Relaxed structures from a DFT study of the aqueous cleavage of the Si-Si bond of SiH(OSiH3)2-SiH3 (a cluster model of silicon's native oxide) by OH⁻ with N(CH3)4⁺; 3 further explicit waters, its parts already together

They can include metastable forms and fragments. Learned potentials proposed many of the starting structures.

The reactants' complex (4 C, 29 H, 1 N, 6 O and 4 Si atoms, singlet), relaxed in B3LYP-D4 in a continuum of water:
44
pbc="F F F"
Si -2.598 0.064 -1.199
O -1.05 -0.399 -1.498
Si 0.026 -1.644 -1.443
O 1.357 -1.086 -2.253
Si 1.932 -0.123 -3.451
Si -0.775 -3.546 -2.551
O -1.975 -2.783 0.175
C 1.798 3.375 1.387
N 1.257 2.139 0.733
C 0.74 2.484 -0.632
C 2.35 1.121 0.613
C 0.139 1.581 1.562
O -1.495 -1.935 2.58
O -2.579 0.339 3.257
O 1.102 -1.695 2.807
H -2.789 1.373 -1.869
H -2.836 0.231 0.252
H -3.564 -0.911 -1.757
H 0.513 -1.864 -0.068
H 3.172 0.536 -2.976
H 0.933 0.912 -3.815
H 2.241 -0.945 -4.647
H -0.155 -3.655 -3.904
H -0.431 -4.786 -1.807
H -2.247 -3.492 -2.741
H -1.823 -2.45 1.129
H 0.986 4.107 1.471
H 2.175 3.106 2.381
H 2.608 3.772 0.764
H 1.572 2.863 -1.236
H -0.037 3.25 -0.525
H 0.317 1.579 -1.08
H 1.94 0.223 0.138
H 3.153 1.542 -0.003
H 2.718 0.885 1.618
H 0.527 1.349 2.561
H -0.656 2.332 1.624
H -0.232 0.671 1.081
H -1.8 -2.616 3.196
H -2.167 -0.553 2.987
H -2.903 0.718 2.427
H -2.934 -2.846 0.068
H 0.095 -1.798 2.717
H 1.398 -1.425 1.926

The products' complex (4 C, 29 H, 1 N, 6 O and 4 Si atoms, singlet), relaxed in B3LYP-D4 in a continuum of water:
44
pbc="F F F"
Si -1.862 1.256 2.305
O -1.331 -0.219 1.843
Si -1.449 -1.577 0.909
O 0.117 -2.019 0.618
Si 1.371 -3.047 0.82
Si 0.772 -0.95 4.292
O -2.25 -1.348 -0.437
C -0.028 1.464 -1.344
N 1.441 1.317 -1.082
C 1.956 0.11 -1.806
C 1.677 1.152 0.39
C 2.161 2.537 -1.57
O -2.489 0.255 -3.873
O -3.576 0.722 -1.332
O -1.176 -1.961 -2.754
H -0.716 2.04 2.822
H -2.464 1.985 1.161
H -2.88 1.121 3.376
H -2.029 -2.627 1.783
H 0.949 -4.254 1.574
H 2.465 -2.371 1.559
H 1.879 -3.459 -0.512
H 1.723 -1.225 5.4
H 0.313 -2.241 3.729
H -0.385 -0.198 4.833
H -1.545 -1.749 -1.839
H -0.539 0.558 -1.002
H -0.394 2.339 -0.795
H -0.178 1.596 -2.421
H 1.425 -0.771 -1.429
H 1.768 0.239 -2.878
H 3.031 0.019 -1.612
H 1.14 0.262 0.732
H 1.303 2.045 0.904
H 2.755 1.038 0.558
H 1.769 3.409 -1.035
H 1.985 2.637 -2.648
H 3.232 2.414 -1.367
H -2.914 0.533 -3.03
H -1.968 -0.533 -3.598
H -3.062 -0.046 -0.925
H -3.233 1.514 -0.892
H 1.458 -0.151 3.253
H -0.222 -1.813 -2.681

An intermediate (4 C, 29 H, 1 N, 6 O and 4 Si atoms, singlet), relaxed in B3LYP-D4 in a continuum of water:
44
pbc="F F F"
Si -1.423 3.185 1.349
O 0.1 2.6 1.4
Si 0.644 0.835 1.235
O 1.189 -0.875 1.08
Si 0.774 -2.196 1.956
Si 1.507 1.477 -0.858
O 2.104 4.408 1.816
C -2.566 -2.248 -0.575
N -2.064 -1.525 -1.788
C -2.759 -2.051 -3.008
C -0.587 -1.741 -1.923
C -2.347 -0.06 -1.645
O 4.329 0.733 2.095
O 3.756 -1.317 0.234
O 1.589 1.011 2.641
H -2.266 2.646 2.453
H -2.108 2.854 0.069
H -1.376 4.665 1.479
H -0.775 0.396 1.397
H 1.756 -2.463 3.04
H 0.737 -3.385 1.066
H -0.567 -2.026 2.577
H 0.425 2.055 -1.706
H 2.523 2.558 -0.691
H 2.155 0.413 -1.679
H 2.84 4.093 1.271
H -2.327 -3.313 -0.68
H -2.071 -1.83 0.309
H -3.651 -2.103 -0.506
H -3.836 -1.876 -2.897
H -2.552 -3.124 -3.091
H -2.373 -1.517 -3.884
H -0.404 -2.815 -2.053
H -0.232 -1.184 -2.798
H -0.093 -1.382 -1.014
H -3.431 0.078 -1.549
H -1.838 0.305 -0.746
H -1.97 0.458 -2.534
H 2.802 -1.148 0.434
H 4.284 0.036 1.406
H 3.855 -1.128 -0.711
H 3.387 0.854 2.346
H 1.377 3.759 1.641
H 1.483 1.888 3.039

An intermediate (4 C, 29 H, 1 N, 6 O and 4 Si atoms, singlet), relaxed in B3LYP-D4 in a continuum of water:
44
pbc="F F F"
Si -0.339 3.384 0.99
O -1.383 2.202 0.522
Si -2.72 1.312 0.8
O -2.893 1.103 2.405
Si -2.46 0.547 3.89
Si 1.211 -0.464 2.57
O -0.93 -3.226 -1.567
C 2.044 0.098 -3.29
N 1.937 -0.05 -1.804
C 0.525 0.219 -1.376
C 2.856 0.927 -1.135
C 2.32 -1.446 -1.412
O -2.684 -1.248 -2.577
O -1.137 -2.086 0.954
O -2.638 -0.116 0.021
H -0.301 3.483 2.468
H 1.005 3.072 0.462
H -0.798 4.678 0.427
H -3.895 2.023 0.279
H -1.15 1.11 4.287
H -3.499 0.986 4.852
H -2.393 -0.933 3.881
H 1.203 1.056 2.469
H 1.398 -0.553 4.083
H 2.679 -0.662 2.19
H -1.331 -4.107 -1.523
H 3.081 -0.1 -3.587
H 1.759 1.122 -3.559
H 1.366 -0.623 -3.762
H -0.133 -0.503 -1.869
H 0.262 1.241 -1.669
H 0.463 0.108 -0.287
H 3.882 0.715 -1.458
H 2.561 1.94 -1.432
H 2.763 0.806 -0.05
H 1.641 -2.145 -1.913
H 3.356 -1.623 -1.725
H 2.226 -1.538 -0.324
H -2.083 -1.982 -2.322
H -2.755 -0.729 -1.75
H -1.61 -2.617 1.615
H -0.946 -2.891 -0.64
H -2.077 -0.86 0.391
H -0.384 -1.628 1.473
